Simulation summary

hexagonal Pm (0001) grown on SiC (110) [F-43m] by r2SCAN+rVV10 (remark: this method failed a lab check: work of separation) => work of separation 3.36 J/m^2
IrSi/GaAs (100) Schottky contact by r2SCAN with HSE06 band edges (remark: this method failed a lab check: a barrier's change between two contacts on one III–V crystal; this method failed a lab check: a barrier's change between two nitrides or other such compounds on Si or Ge) => electron barrier height 0.69 eV, hole barrier height 0.53 eV
a-ZrO2–IrTa interface by r2SCAN with HSE06 band edges (remark: a learned potential made the glass; doubtful) => hole barrier height 3.804 eV
TiTe/4H-SiC (0001) Schottky contact by r2SCAN with HSE06 band edges (remark: this method failed its lab check) => electron barrier height 0.97 eV, hole barrier height 2.17 eV